GGA-PBEsol gives Cs2Pd3S4 in Fmmm an elastic-constant Debye temperature T_D of 156.3 K.
GGA-PBE gives RbKSn2O3 in R-3m an elastic-constant Debye temperature T_D of 239.9 K.
GGA-PBE gives Ge3Sn3N8 in R-3m an elastic-constant Debye temperature T_D of 577.3 K.
MACE-MPA-0 (machine-learned potential) predicts that Si3C2Ge in Imm2 has an elastic-constant Debye temperature T_D of 600.8 K.
PET-MAD-S 1.6 (machine-learned potential) predicts that AuAg9Bi2 in Cmmm has an elastic-constant Debye temperature T_D of 157.3 K.
PET-OMAD-S (machine-learned potential) predicts that Bi4Se4I3Br in Pm has an elastic-constant Debye temperature T_D of 108.1 K.
PET-OMat-S (machine-learned potential) predicts that In5Al3As2Sb6 in Pm has an elastic-constant Debye temperature T_D of 223.7 K.
MACE-MPA-0+D3(BJ) (machine-learned potential) predicts that NaLiTaNbO6 in R3 has an elastic-constant Debye temperature T_D of 497.4 K.
MACE-MPA-0 (machine-learned potential) predicts that Mg2CdZn3O6 in Pmmm has an elastic-constant Debye temperature T_D of 496.1 K.
r²SCAN gives Mg4AsBrCl4 in Amm2 an elastic-constant Debye temperature T_D of 240.8 K.
PET-OMAD-S (machine-learned potential) predicts that TaNbMo2As8 in Cm has an elastic-constant Debye temperature T_D of 391.3 K.
PET-OMat-S (machine-learned potential) predicts that zinc-blende SiGe has an elastic-constant Debye temperature T_D of 439.2 K.
rigid-ion Morse (force field) predicts that Ti3SnO8 in C222 has an elastic-constant Debye temperature T_D of 586.9 K.
PET-MAD-S 1.6 (machine-learned potential) gives In2Ga2SbP3 in R3m an elastic-constant Debye temperature T_D of 286.0 K.
GGA-PBE gives Sn5SiGe6 in P31m (remark: doubtful) an elastic-constant Debye temperature T_D of 265.1 K.
r²SCAN predicts that Zn2Hg2S3Se in Pmm2 has an elastic-constant Debye temperature T_D of 218.3 K.
PET-OMAD-S (machine-learned potential) gives ZrTaC2 in P4/mmm an elastic-constant Debye temperature T_D of 570.7 K.
MACE-MPA-0 (machine-learned potential) predicts that Rb2KAuO in P4/mmm has an elastic-constant Debye temperature T_D of 156.9 K.
PET-MAD-S 1.6+D3(BJ) (machine-learned potential) gives Cd4Te3Se in P-43m an elastic-constant Debye temperature T_D of 156.5 K.
r²SCAN predicts that Mg2CdZnO4 in P3m1 has an elastic-constant Debye temperature T_D of 401.4 K.
rigid-ion Morse (force field) gives SnGe2O6 in C2 an elastic-constant Debye temperature T_D of 234.9 K.
PET-MAD-S 1.6 (machine-learned potential) predicts that LaWB4 in Cmmm has an elastic-constant Debye temperature T_D of 614.6 K.
GGA-PBE gives HfWO4 in P-1 an elastic-constant Debye temperature T_D of 461.0 K.
SevenNet-0 (machine-learned potential) gives Bi3SbSn4O14 in R-3m an elastic-constant Debye temperature T_D of 400.7 K.